Task: estimate the HSE06 + transition-state theory with a kT/h prefactor result for a Si dangling bond (backed by two Si and one Ge) near the interface of HfO2/SiO2 on Si0.75Ge0.25(001) strained to Si (0.4 Å into the Si0.75Ge0.25 from interface 1, the upper (001) face of Si0.75Ge0.25 against SiO2, total charge 0, reaction: Si• + H2O → Si-OH + H) (remark: one path at one site in one model; the released atom ends up bonded, not free; the start differs between HSE06 and r2SCAN; not checked against measurements).
Answer: log₁₀ of the forward reaction rate (s⁻¹) including zero-point energy at 125 °C 2.4 and log₁₀ of the forward reaction rate (s⁻¹) including zero-point energy at 400 °C 6.9

Q: What does r2SCAN + transition-state theory with a kT/h prefactor give for a Si dangling bond (backed by two C and one N) near the interface of nitrided SiO2 on 4H-SiC(11-20) (0.6 Å into the 4H-SiC from interface 1, total charge 0, reaction: Si-H → H in one of that atom's back bonds) (remark: one path at one site in one model; the bonds that change differ from those named; the same calculation in HSE06 missed its lab check)?
A: The log₁₀ of the forward reaction rate (s⁻¹) including zero-point energy at 125 °C is -26.4, the log₁₀ of the forward reaction rate (s⁻¹) including zero-point energy at 400 °C is -10.1, the common logarithm of the zero-point-corrected back-reaction rate in s⁻¹ at 125 °C is 7.4 and the common logarithm of the zero-point-corrected back-reaction rate in s⁻¹ at 400 °C is 9.9.

Q: What does r2SCAN+rVV10 + transition-state theory with a kT/h prefactor give for an O vacancy near the interface of nitrided SiO2 on Si(001) (5.0 Å into the amorphous SiO2 from interface 1, total charge 0, reaction: Si-Si + H2 → Si-H + H-Si) (remark: one path at one site in one model; not checked against measurements)?
A: The log₁₀ of the forward reaction rate (s⁻¹) including zero-point energy at 125 °C is -18.0, the log₁₀ of the forward reaction rate (s⁻¹) including zero-point energy at 400 °C is -5.1, the common logarithm of the zero-point-corrected back-reaction rate in s⁻¹ at 125 °C is -13.3 and the common logarithm of the zero-point-corrected back-reaction rate in s⁻¹ at 400 °C is -2.4.

Task: estimate the r2SCAN + transition-state theory with a kT/h prefactor result for oxygen vacancy (V_O) close to the interface between amorphous SiO2 and amorphous InGaZnO4 (model 2) (1.8 Å into the amorphous SiO2 from interface 2, total charge 0, reaction: the O vacancy + H2 → 2 H on its cations) (remark: one path at one site in one model; not checked against measurements).
Answer: log₁₀ of the forward reaction rate (s⁻¹) including zero-point energy at 125 °C -8.7, log₁₀ of the forward reaction rate (s⁻¹) including zero-point energy at 400 °C 0.4, common logarithm of the zero-point-corrected back-reaction rate in s⁻¹ at 125 °C -10.5 and common logarithm of the zero-point-corrected back-reaction rate in s⁻¹ at 400 °C -0.7

Task: estimate the HISS + transition-state theory with a kT/h prefactor result for Si dangling bond back-bonded to two Si and one O near the interface of the HfO2/SiO2/Si(001) stack (0.6 Å into the Si from interface 1, the upper (001) face of Si against SiO2, total charge 0, reaction: Si• + H2 → Si-H + H) (remark: one path at one site in one model; the released atom ends up bonded, not free; the same calculation in HSE06 missed its lab check).
Answer: log₁₀ of the forward reaction rate (s⁻¹) including zero-point energy at 125 °C -2.7, log₁₀ of the forward reaction rate (s⁻¹) including zero-point energy at 400 °C 3.9, common logarithm of the zero-point-corrected back-reaction rate in s⁻¹ at 125 °C 3.9 and common logarithm of the zero-point-corrected back-reaction rate in s⁻¹ at 400 °C 7.8